Calculated properties

- AlBN2 (space group P-4m2, tetragonal): DFT-PBE (remark: doubtful: the cell and its end members may not have kept one structure) energy of mixing from BN and AlN in the F-43m structure 335.6 meV/atom
- vanadium nitride (V2N) (space group I4_1/amd, tetragonal), (110) facet, 4.2 Å film: PET-MAD-S 1.6 (machine-learned potential) surface energy 3.1 J/m2
- WMo2S3Se3 (space group Cm, monoclinic), freestanding sheet, 2 layers: DFT (LDA) (remark: doubtful) electron affinity 4.0 eV
- molybdenum vanadium sulfide (MoVS4) (space group P-6m2, hexagonal), W(Mo), 1 in 4: PBE+D3(BJ) density of states within about 0.4 eV of the Fermi level 0.293 states/eV per atom, spin polarisation near the Fermi level -19.19 %, net spin moment of the cell 2.995 μB, largest spin moment on one atom 0.695 μB
- indium gallium aluminum nitride (InGaAl4N6) (space group Cm, monoclinic), neutral Cu(i), 36-atom cell, from the pure elements: vdW-DF (remark: doubtful: it includes the strain energy of another functional's geometry) defect formation energy 7.1 eV
- Zr-Nb compound ZrNb (space group P2_1/m, monoclinic), (001) facet, 17.0 Å film: DFT-PBEsol work function 3.4 eV
- Y8Cl7F, freestanding sheet: DFT-PBEsol (remark: doubtful) work function 4.7 eV
- barium calcium fluoride (BaCa2F6) (space group P-3m1, trigonal), (10-10) facet, 14.0 Å film: DFT-PBEsol calculated smallest direct gap 5.798 eV
- Au4AsP5 (space group Cm, monoclinic): DFT-PBEsol energy of formation -0.1 eV/atom
- Fe2AsCl (space group P4mm, tetragonal), freestanding sheet, 1 layer: DFT (LDA) net moment 1.2 μB/atom
- wolframite-type MnMoO4 (space group P2/c), (001) surface, 7.5 Å film: DFT-PBE (remark: not the ground state) net moment 0.8 μB/atom
- WMoGeSi3(110) surface (space group P4mm, tetragonal), 9.1 Å film: DFT-PBE (remark: doubtful: it includes the strain energy of another functional's geometry) surface energy 2.0 J/m2
- Bi2Te2Se (space group R-3m, rhombohedral), freestanding sheet, 2 layers: PET-OMat-S+D3(BJ) (machine-learned potential) cleavage energy 0.4 J/m2
- silver copper oxide (AgCuO) (space group P4_322, tetragonal): PET-MAD-S 1.6 (machine-learned potential) volume 15 Å³/atom
- CaBiS2F (space group P4/nmm, tetragonal), freestanding sheet, 2 layers: r2SCAN+D3(BJ)-ATM hole mass (harmonic mean over directions) 0.090 m_e
- Ge6SiC (space group P3m1, trigonal), B(Ge) (site 3 of 6), 1 in 24: DFT-r2SCAN density of states within about 0.4 eV of the Fermi level 0.091 states/eV per atom
- PtPdGeSi (space group Pmc2_1, orthorhombic), neutral Va(Pt), 32-atom cell: DFT-PBE density of states within about 0.4 eV of the Fermi level 0.278 states/eV per atom
- titanium tin oxide (TiSn3O8) (space group P3m1, trigonal): SevenNet-l3i5 (machine-learned potential) volume 28 Å³/atom
- Zn2TiO4 (space group P4122), Ga substituting for Zn (4-fold site), 1 in 8: DFT-PBE (remark: doubtful) net spin moment of the cell 0.926 μB, largest spin moment on one atom 0.322 μB
- VAl (space group P4/mmm): DFT-PBE lattice constant a 2.673 Å, lattice constant c 4.019 Å, density 4.507 g/cm³, mean distance to the nearest neighbour 2.673 Å, shortest distance between two atoms 2.673 Å
- hafnium cobalt silicide (HfCoSi) (space group F-43m, cubic): DFT-PBEsol energy of formation -0.6 eV/atom
- scandium indium nitride (ScInN2) (space group C2/m, monoclinic), (010) facet, 8.1 Å film: SevenNet-l3i5 (machine-learned potential) surface energy 1.7 J/m2
- SnSe2, Br substituting for Se in a sheet, 12.5% Br: DFT-PBEsol (remark: doubtful) work function 5.3 eV
- lead zirconium titanium oxide (Pb2ZrTiO6) (space group I4mm, tetragonal), F(O) (site 2 of 3), 16.7% F: LAK net spin moment of the cell 0.991 μB, largest spin moment on one atom 0.810 μB
- 1T-HfSe2 (space group P-3m1), sheet, 2 layers: CHGNet 0.3.0+D3(BJ) (machine-learned potential) cleavage energy 0.5 J/m2
- WMo3SeTe7 (space group P3m1), neutral W-on-Mo antisite (site 3 of 3), 36-atom cell, from the pure elements: r2SCAN+rVV10 defect formation energy 0.5 eV
- Na2HCl(11-20) surface (space group R-3m, rhombohedral), 3.7 Å film: DFT-PBEsol calculated smallest direct gap 3.547 eV
- Ta-Ni-Al compound TaNiAl2 (space group I-4m2, tetragonal): DFT (LDA) bulk modulus 171 GPa
- K2ClBr (space group R-3m), Se substituting for Cl, 25% Se: r2SCANh calculated widest gap near the Fermi level 3.464 eV, calculated gap between filled and empty levels 1.400 eV, net spin moment of the cell 1 μB, largest spin moment on one atom 0.516 μB
- arsenopyrite FeAsS, neutral Va(As), 36-atom cell: DFT-PBEsol mean outward shift of the defect site's first shell of neighbours 0.027 Å, largest shift of a host atom 0.111 Å
- SnGeO4(100) surface (space group P-42_1m, tetragonal), 6.9 Å film: DFT-PBEsol electron affinity 6.2 eV
- iron nickel oxide (FeNi2O4) (space group Fd-3m, cubic): DFT-PBEsol (remark: doubtful) calculated band gap 0.0 eV